Simulation summary

At the B1WC level, rhombohedral MgCdZn₂S₄ (R3m) (-2.4% uniaxial strain along [11-20]) shows a calculated direct band gap of 2.587 eV.

According to PBEsol, rhombohedral InAlO₃ (R3m) (at 3 GPa) (remark: without LO-TO splitting) has a highest phonon wavenumber at q = 0 (without LO–TO splitting) of 662 cm-1.

According to PBEsol, NbTaAl (Imma) has a Debye temperature Θ_D from the average sound velocity of 393.3 K.

At the PET-OMAD-S (machine-learned potential) level, orthorhombic NbMo (Imma) shows an enthalpy of formation of -0.11 eV atom⁻¹.